Simulation summary

[B2GP-PLYP-D3(BJ)//ωB97X-D3(BJ)] gaseous Os(OH)3, name: trihydroxoosmium (remark: not checked against measurements; a ground state's spin is unsure): electron affinity (adiabatic) = 1.28 eV, VDE of the anion = 1.39 eV
[B2GP-PLYP-D3(BJ)//ωB97X-D3(BJ)] the gas-phase dissociative ionization e⁻ + FeF2(CO)2 → FeF(CO)2⁺ + F + 2 e⁻ (remark: not checked against measurements): thermodynamic energy threshold E_thr at 0 K = 12.10 eV
[rev-vdW-DF2//r2SCAN+rVV10] fluorinated rutile SnO2(110), with 9.3 F per nm², ligand transfer F* + AlCl(CH3)2 → CH3* + AlFCl(CH3), which hands CH3 to a top Sn atom (originally bonded to 5 O and 1 F), 1.29 nm² cell (remark: r2SCAN+rVV10 missed its lab check on barriers; a barrierless path may exist; a higher saddle may lie on the way; a lower path may exist; much of the barrier may be the way back from a partly reacted state; other bonds change too; sensitive to the slab's thickness; the path was followed in a higher electronic state): transition-state energy vs. reactants at infinite separation = -0.38 eV, reverse barrier height referenced to the adsorbed products = 1.44 eV
[RPBE] hexagonal Co (cobalt) (#194), O–vacancy complex, ferromagnetic, equilibrium vacancy concentration, H2O and H2 at 1 bar each, assuming no compound formation (remark: not checked against measurements): log10 of the oxygen solubility (atoms per host atom) at 100 °C = -44.2, log10 of the oxygen solubility (atoms per host atom) at 400 °C = -25.0, log10 of the oxygen solubility (atoms per host atom) at 800 °C = -15.9
[DFT-r2SCAN] Si3N4 (silicon nitride), nitrogen recoil atom, β-Si3N4 structure, PKA off the threefold axes with 3 Si neighbors, 182-atom supercell, 0 K, recoil direction ~3° from [11-20] and 60° from the direction to a bonded neighbor, impact parameter 1.4 Å with the N atom 2.5 Å ahead, single trajectory, PKA energy 24.8 eV (remark: not checked against measurements): stored energy E_stored of the displacement damage after structural relaxation = 10.14 eV
[scalar-relativistic r2SCAN] two-atom system of uncharged Be and Ba in free space, lowest state found, referenced to the free atoms (remark: not checked against measurements): energy relative to the separated atoms at R = 0.9 Å = 84.34 eV, energy relative to the separated atoms at R = 1 Å = 58.47 eV, energy relative to the separated atoms at R = 1.1 Å = 40.55 eV, energy relative to the separated atoms at R = 1.2 Å = 27.97 eV, energy relative to the separated atoms at R = 1.3 Å = 19.25 eV, energy relative to the separated atoms at R = 1.4 Å = 13.31 eV
[r2SCAN-D4//PBE0-D3(BJ)] gas-phase reaction IrCp(CO)(NH3) → IrCp(CO) + NH3 (remark: not checked against measurements; a ground state's spin is unsure): bond dissociation enthalpy, ΔH_298 = 136.1 kJ/mol
[collision-limit rate theory on r2SCAN-D4//ωB97X-D3(BJ)] protonolysis reaction ZnCl2(g) + N2H4(g) → Zn(NH2NH)Cl(g) + HCl(g) (remark: the same calculation in ωB97M-V missed its lab check on rates; no saddle was found, and the real rate may be far lower): upper-bound log₁₀[k_∞(100 °C)/(cm³ molec⁻¹ s⁻¹)] = -23.8, upper-bound log₁₀[k_∞(200 °C)/(cm³ molec⁻¹ s⁻¹)] = -20.5, upper-bound log₁₀[k_∞(300 °C)/(cm³ molec⁻¹ s⁻¹)] = -18.3, upper-bound log₁₀[k_∞(400 °C)/(cm³ molec⁻¹ s⁻¹)] = -16.8
[DFT-PBEsol] wurtzite GaN alloyed with Mg and Zr at 12.5% and 12.5% of the cation sites, respectively, zero external stress, random alloy modelled by one Ga36Mg6Zr6N48 SQS (remark: not checked against measurements): low-frequency dielectric constant for E ⊥ c, clamped cell = 11.04, clamped static relative permittivity along the c axis = 14.06
[LC-ωPBE-D3(BJ)/SMD//B3LYP-D4 with no outer waters and a literature proton hydration energy] the aqueous half-reaction [Cu(S2O3)(H2O)3] + e⁻ ⇌ [Cu(S2O3)(H2O)3]⁻, ligand, in any protonation state: thiosulfate (remark: the same calculation in ωB97M-V/SMD missed its lab check; the method's mean absolute error on like measurements is 0.44 V): E⁰ vs. standard hydrogen electrode = 0.49 V
[ωB97M-V//ωB97X-D3(BJ)] NbCl5(CO)⁺ → Cl⁺ + NbCl4(CO) in the gas phase (remark: not checked against measurements): dissociation energy at 0 K = 5.68 eV
[r2SCAN+rVV10 + transition-state theory with a kT/h prefactor] regular Si-O bond near the interface of SiO2 on Si0.75Ge0.25(001) strained to Si, 0.6 Å into the Si0.75Ge0.25 from interface 1, total charge 0, reaction: Si-O + H2 → Si-H + H-O (remark: one path at one site in one model; the reactants have a lower arrangement; not checked against measurements): log₁₀ of the forward reaction rate (s⁻¹) including zero-point energy at 125 °C = -16.7, log₁₀ of the forward reaction rate (s⁻¹) including zero-point energy at 400 °C = -4.4
[PBEsol ΔSCF on r2SCAN+rVV10 geometries] pristine Ru(0001), C atom (in C14H16Ru; bonded to H, 2 C and Ru; one of 5 alike) of reacted Ru(EtCp)2 (split into C14H16Ru (on Ru) and 2 × H (on Ru)), θ = 0.99 nm⁻² (remark: not checked against measurements; other products may be lower): C 1s chemical shift ΔE_b against C with H, 2 C and Ru neighbours (the heavy ones at 1.43, 1.43 and 2.18 Å) in Ru(EtCp)2 vapour, corrected by adding the work function of the adsorbate-free substrate = -0.32 eV
[optB88-vdW//rev-vdW-DF2] AlClF2_ads → AlClF_ads + F_ads on aluminum-terminated Al3Ta(110) (remark: this method puts whole depositions too far uphill): reaction energy with each species adsorbed separately = 0.81 eV
[RPBE on rescaled r2SCAN geometries] tetragonal NbP (niobium phosphide) (#109), isolated 1.17 nm thick (100) slab, number of atomic layers N = 7 (remark: this method missed its lab check on elements' work functions): Φ = 4.46 eV
[LC-ωPBE-D3(BJ)/SMD//B3LYP-D4 with no outer waters] the aqueous equilibrium [CuF2(H2O)4] + F⁻ ⇌ [CuF3(H2O)]⁻ + 3 H2O (remark: the same calculation in ωB97M-V/SMD missed its lab check; the method's mean absolute error on like measurements is 8.8 log units): log₁₀ K_bind (25 °C) = 12.7
[r2SCAN ΔSCF on r2SCAN+rVV10 geometries] F-terminated amorphous Al2O3 (7.2 F nm⁻²), O atom (bonded to C) of intact adsorbed CO, θ = 0.90 nm⁻² (remark: not checked against measurements; one small patch, and a learned potential made the glass; the surface is metastable, as it has a lower form; less sure, as electrons probably drifted into a level that the hole pulls down): O 1s binding energy minus that of O bonded to C in gaseous CO = 0.14 eV, core-hole screening part of the O 1s CLS relative to O bonded to C in an isolated CO molecule = -2.15 eV
[DFT-PBEsol] NH2/H-terminated AlN(10-10) (one NH2 on each surface Al, one H on each surface N), band of the symmetric N-H stretch of weakly hydrogen-bonded NH2 bonded to Al (6 modes per cell) at the reacting site before the step N-H* + MoO2Cl2 → N-MoO2Cl* + HCl, cell area 0.9 nm² (remark: not checked against measurements): integrated IR absorption intensity per cell, polarised along the surface normal = 0.9 km/mol
[RPBE on rescaled r2SCAN geometries] cubic TiN (titanium mononitride) (#225), unsupported Ø 0.79 nm nanowire with [111] axial orientation, made, 38 atoms/cell, cell formula Ti19N19: density of states at the Fermi level = 0.720 states/(eV atom)
[rev-vdW-DF2] Co(acac)2 adsorbed on Al/Co-terminated CoAl(110) precovered with 5.0 CH3 per nm², 1.6 nm² cell, acac: acetylacetonate: d_max(C-C) within the adsorbate = 1.50 Å, d_Co–O of the adsorbed species = 1.84 Å, d_C–O of the adsorbed species = 1.29 Å
[DFT-r2SCAN] cubic intermetallic IrAl (#221), unsupported Ø 1.47 nm nanowire with [100] axial orientation, made, 38 atoms per unit cell, composition Al19Ir19, T = 300 K, transport along the wire axis (remark: not checked against measurements): ballistic quantum conductance at ΔE_F = -0.2 eV = 14.6 G₀, ballistic quantum conductance at ΔE_F = -0.1 eV = 13.6 G₀, ballistic quantum conductance at ΔE_F = +0.1 eV = 15.0 G₀, ballistic quantum conductance at ΔE_F = +0.2 eV = 15.0 G₀
[RPBE//rev-vdW-DF2] bond scission in SiHF* yielding SiF* + H* on hexagonal MoSi2(10-11) terminated by Si atoms (remark: not checked against measurements): reaction energy with each species adsorbed separately = -0.42 eV
[rev-vdW-DF2] CH3CH* dissociation to CH2CH* + H* at the (321) surface of molybdenum: C-H bond length in the transition state (breaking bond) = 1.49 Å, abs(ν_imag) at the TS, rigid slab = 877 1/cm, q_Bader(ads) at the TS = -0.77 e, ΔE_ZPE‡ for the forward reaction = -0.09 eV
[ωB97M-V/C-PCM//B3LYP-D4] transformation of S(O)2(OH)(OOH) plus Si(OH)3(CH2SiH3) into H2SO4 plus Si(OH)3(OCH2SiH3) under aqueous conditions, un-ionized molecules at 1 M in pure water, without explicit solvation (remark: checked against only a few measurements): reaction Gibbs energy Δ_rG at 25 °C = -330.0 kJ/mol